Crystal & Symmetry & Functional & Remark & Electron effective mass m* [m_e] \\
\hline
LaScCS & R3m & MS-PBEl & - & 0.49 \\
Li-Ti-Ru-Bi compound LiTiRuBi & F-43m & DFT (PBEsol) & - & 0.42 \\
CsScCdF6 (cesium scandium cadmium fluoride) & P312 & hybrid DFT (HSE06) & - & 0.66 \\
MgHg2S3 (magnesium mercury sulfide) & P3m1 & TASK & - & 0.16 \\
Cu4Zr2Se3S3 & Cm & r²SCAN+D3(BJ) & - & 0.66 \\
FrK3I4 & Cmmm & DFT (r2SCAN) & - & 0.34 \\
AuTaF6 (gold tantalum fluoride) & P42/mcm & DFT (PBEsol) & - & 0.67 \\
BaSrZnP2 & Cmc21 & DFT (r2SCAN) & - & 0.35 \\
Cu2B2STe3 & C2 & DFT (r2SCAN) & - & 0.40 \\
Rb4Au2HCl & P2/m & LMBJ & doubtful & 0.72 \\
Ti2Sn2PtS10 (titanium tin platinum sulfide) & P-3m1 & r²SCAN+rVV10 & - & 1.01 \\
Pb3ZnSeTe3 & Cm & DFT (r2SCAN) & - & 0.24 \\
BaSr2BPO3 & P63mc & r²SCAN+D3(BJ) & - & 1.87 \\
LiAgTa2S6 & R3 & DFT (r2SCAN) & - & 0.52 \\
Ba2CdO3 (barium cadmium oxide) & P-3m1 & DFT (PBEsol) & - & 0.34 \\
lithium aluminum telluride & I4/mcm & SG4 & - & 0.27 \\
Ag2Pb2BrCl5 & Cm & DFT (PBEsol) & - & 0.66 \\
ScInPbBr6 & P312 & DFT (LDA) & - & 2.40 \\
BaCaZnBi2 & Cmc21 & DFT (r2SCAN) & - & 0.26 \\
Ca2TlIO6 & R3 & MS-PBEl & doubtful & 1.39 \\
MgLuNS & P4/mmm & LAK & - & 0.33 \\
NaLi2Lu3S6 & C2/m & vdW-DF-C09 & doubtful & 0.43 \\
Ba2La2O2SeS2 & C2/m & DFT (PBEsol) & - & 0.72 \\
Zn5NiV4O16 (zinc nickel vanadium oxide) & C2/m & DFT (r2SCAN) & doubtful & 4.52 \\
YInSTe & R3m & optB88-vdW & doubtful & 0.72 \\
magnesium metagermanate & C2/m & MN12-L & - & 0.36 \\
CsRbK2Au2P2 & Pm & PBEsol+D3(BJ) & - & 0.25 \\
ZnSb2S & R3m & rVV10 & doubtful: the gap is so narrow that the bands may be inverted & 0.05 \\
AgGaPH & P3m1 & rMS-RPBEl & doubtful & 0.32 \\
AuHg2BSe2S2 & Pmn21 & DFT (PBEsol) & - & 0.21 \\
GaPOS3 & P1 & hybrid DFT (HSE06) & doubtful & 0.77 \\
cesium cyanide & Pmmn & r²SCAN+D3(BJ)-ATM & - & 0.95 \\